r²SCAN run on Ge₂SiSn (Pmn2₁), Va_Sn⁰, 32-atom simulation cell finished: average nearest-neighbor outward relaxation at the defect site = -0.302 Å, maximum host-atom displacement = 0.560 Å
PBEsol run on Al₂As₂In₃P₃ (Cm), Va_In⁰ (site 2 of 3), 30-atom simulation cell finished: average nearest-neighbor outward relaxation at the defect site = -0.405 Å, maximum host-atom displacement = 0.507 Å
PBE run on magnesium zinc oxide (MgZn₃O₄) (I4̄2m), Va_O⁰, 32-atom simulation cell finished: average nearest-neighbor outward relaxation at the defect site = -0.132 Å, maximum host-atom displacement = 0.275 Å
PBEsol run on intermetallic La₃Co₄Sn₁₃ (Pm3̄n), Sn_Co⁰, 40-atom simulation cell finished: average nearest-neighbor outward relaxation at the defect site = 0.267 Å, maximum host-atom displacement = 0.278 Å
LDA run on indium aluminum gallium nitride (In₃AlGa₂N₆) (P31m), Ga_In⁰, 36-atom simulation cell finished: average nearest-neighbor outward relaxation at the defect site = -0.154 Å, maximum host-atom displacement = 0.172 Å
PBE run on In2GaAlN4 (Pm), neutral Ga vacancy, 32-atom cell finished: average nearest-neighbor outward relaxation at the defect site = 0.257 Å, maximum host-atom displacement = 0.289 Å
PBE run on intermetallic Cu₂InAl₃ (Fmm2), In_Al⁰ (7-fold site), 36-atom simulation cell finished: average nearest-neighbor outward relaxation at the defect site = 0.091 Å, maximum host-atom displacement = 0.190 Å
PBE run on K4HgP2 (R-3m), neutral P-on-Hg antisite, 28-atom cell finished: average nearest-neighbor outward relaxation at the defect site = -0.489 Å, maximum host-atom displacement = 0.912 Å